Compound & Symmetry & Case & Method & Remark & Result \\
\hline
α-Al2O3 & R-3c & Tc on Al's site, charge +2, spin 1, about C1 symmetry, nucleus: O with 1 Tc at 1.85 Å and 3 Al at 1.90 to 2.12 Å, 1.85 Å from the atom with the most spin & HSE06 & - & isotropic ¹⁷O hyperfine coupling a -0.20 MHz; axial ¹⁷O hyperfine coupling b (A∥ = a + 2b) -7.11 MHz; quadrupole coupling eQVzz/h of ¹⁷O -2.61 MHz; field-gradient asymmetry η 0.48; net spin on the atom (in its Voronoi cell) 0.058 electrons; net p spin on the atom (in its PAW sphere) 0.025 electrons \\
hexagonal La2O3 & P-3m1 & Hf on La's site next to a vacancy of O, charge -2, spin 3/2, on the O site with 4 La at a mean 2.39 Å, about C3v symmetry, nucleus: O with 4 La at 2.35 to 2.48 Å, 5.89 Å from the atom with the most spin & DD-PBE0 on HSE06 geometries & the ground state is unsure & isotropic ¹⁷O hyperfine coupling a -2.21 MHz; axial ¹⁷O hyperfine coupling b (A∥ = a + 2b) -0.23 MHz; quadrupole coupling eQVzz/h of ¹⁷O -0.68 MHz; net spin on the atom (in its Voronoi cell) 0.006 electrons \\